[hybrid DFT (HSE06)] WLi2O4(IV): calculated energy band gap = 5.3 eV [experimental value: Li2WO4 (R-3): optical gap = 3.5 eV (indirect allowed Tauc fit, UV-Vis Kubelka-Munk Tauc plot)]
[r²SCANh] TiZn8Cu16Si7S32 (No. 8), no spin: calculated energy band gap = 1.9 eV
[r²SCANh] CaMg23Zn8S32 (P-42m): calculated energy band gap = 4.2 eV
[DFT (r2SCAN)] strontianite (SrCO3) (Pnma): calculated energy band gap = 5.1 eV
[DFT (r2SCAN)] TiS (No. 187): calculated energy band gap = 0.0 eV
[r²SCAN+rVV10] AgScS2 (R3m): calculated energy band gap = 1.5 eV
[DFT (r2SCAN)] Pd5HfGe (No. 123): calculated energy band gap = 0.0 eV
[DFT (r2SCAN)] WMnPt6 (P4/mmm): calculated energy band gap = 0.0 eV
[r²SCANh] ordered Zn2Ge0.125Si0.875O4 (No. 82): calculated energy band gap = 4.3 eV
[hybrid DFT (HSE06)] Cs8Cu16AuV7Se32 (P1): calculated energy band gap = 0.5 eV
[r²SCAN+rVV10] CrOCl (No. 59): calculated energy band gap = 1.6 eV [experimental value: band gap = 2.8 eV]
[hybrid DFT (HSE06)] BaAg2In2 (Pnma): calculated energy band gap = 0.0 eV
[GW (G0W0 from r²SCAN)] Ca2Ge7O16 (No. 117), start: r²SCAN: calculated energy band gap = 6.0 eV [experimental value: optical gap = 5.5 eV (powder, diffuse reflectance)]
[DD-r²SCANH with spin-orbit coupling] Lu(ClO4)3·3H2O (No. 2): calculated energy band gap = 10.8 eV
[r²SCAN+rVV10] Zn2Sr2As3 (No. 12): calculated energy band gap = 0.3 eV
[r²SCANh] ordered Mg0.5Hg0.25Zn0.25Se0.0625S0.9375 (No. 8): calculated energy band gap = 2.7 eV
[r²SCANh] PdCuAsSe2 (No. 14): calculated energy band gap = 0.1 eV
[DD-r²SCANH] Al2S3 (No. 9): calculated energy band gap = 4.8 eV [experimental value: Al2S3 (α, P61): band gap = 4.1 eV (300 K)]
[hybrid DFT (HSE06)] ZnAg2SiTeS3 (No. 1): calculated energy band gap = 2.4 eV
[hybrid DFT (HSE06)] TcP3 (No. 62): calculated energy band gap = 1.0 eV
[hybrid DFT (HSE06)] PdCu8Sr7O16 (No. 12): calculated energy band gap = 2.1 eV
[G0W0 with spin-orbit coupling] Sr3Si2As4 (No. 15): calculated energy band gap = 1.9 eV
[DFT (r2SCAN)] Pb2HfTiO6 (I4mm): calculated energy band gap = 2.6 eV
[r²SCANh] Mo12Zn11HgO48 (No. 5): calculated energy band gap = 3.2 eV
[DFT (r2SCAN)] Ca2Pd2Ge (Fdd2): calculated energy band gap = 0.0 eV
[hybrid DFT (HSE06)] AlSiTe3 (P-31m): calculated energy band gap = 1.7 eV
[DFT (r2SCAN)] Ga35MnN36 (No. 8): calculated energy band gap = 0.2 eV
[DFT (PBEsol)] CrSc7B16 (No. 191): calculated energy band gap = 0.0 eV
[hybrid DFT (HSE06)] WSn7Ag32Se32 (No. 8): calculated energy band gap = 0.4 eV
[DFT (r2SCAN)] LaMg8Al4 (I4/mmm): calculated energy band gap = 0.0 eV
[hybrid DFT (HSE06)] Ga8As7N (No. 216): calculated energy band gap = 0.0 eV
[hybrid DFT (HSE06)] SnCdAg2Te3S (No. 8): calculated energy band gap = 0.7 eV